Computed values

With Boltzmann equation in r2SCAN, we obtain for CoAl$_5$Te$_3$O$_{18}$ (C2/m) (temperature: 300) a κ$_L$ anisotropy (max/min) at 300 K from the r²SCAN phonon BTE of 1.09 and an average frequency-normalised phonon linewidth at 300 K (Boltzmann transport, r2SCAN) of 0.57 %.
Calculations on YNiBi (P4$_2$/mmc) with DFT (r2SCAN) yield a volume of 23 Å³/atom.